Calculated properties

[r2SCAN] CuMgS2 (R3m), (0001)-oriented surface: surface energy = 0.6 J/m2
[r2SCAN+U] TiTaO4 (F222): energy of formation = -3.2 eV/atom